Computed values

an isolated Au adatom at the B-type step (triangular microfacet) on Ir(111) was studied in r²SCAN+rVV10, where its distance to the nearest Ir atom at the step's foot equals 2.71 angstrom, its QTAIM charge at the foot of the step equals -0.12 e and its size of the Hirshfeld local spin moment at the step foot equals 0.00 Bohr magnetons.